RPBE//rev-vdW-DF2 gives adsorbed layer of I atoms on Si-terminated tetragonal MoSi<sub>2</sub>(112) (1.24 nm² of surface per periodic cell) (remark: not checked against measurements) an average formation energy per adsorbate at a coverage of 0.8 nm⁻², relative to gas-phase I2 of -1.32 eV, an average formation energy per adsorbate at a coverage of 1.6 nm⁻², relative to gas-phase I2 of -1.30 eV, an average formation energy per adsorbate at a coverage of 3.2 nm⁻², relative to gas-phase I2 of -1.21 eV and an average formation energy per adsorbate at a coverage of 4.8 nm⁻², relative to gas-phase I2 of -1.12 eV.

optB88-vdW//rev-vdW-DF2 predicts that an adlayer of BH on Ru(10-11) (0.93 nm² cell) has an adlayer formation energy per adsorbate at 1.1/nm², with gaseous BH<sub>3</sub> and H<sub>2</sub> as reference states of -2.25 eV, an adlayer formation energy per adsorbate at 4.3/nm², with gaseous BH<sub>3</sub> and H<sub>2</sub> as reference states of -2.15 eV, an adlayer formation energy per adsorbate at 7.6/nm², with gaseous BH<sub>3</sub> and H<sub>2</sub> as reference states of -2.04 eV, an adlayer formation energy per adsorbate at 9.7/nm², with gaseous BH<sub>3</sub> and H<sub>2</sub> as reference states of -1.95 eV, an adlayer formation energy per adsorbate at 11.9/nm², with gaseous BH<sub>3</sub> and H<sub>2</sub> as reference states of -1.90 eV and an adlayer formation energy per adsorbate at 15.1/nm², with gaseous BH<sub>3</sub> and H<sub>2</sub> as reference states of -1.85 eV.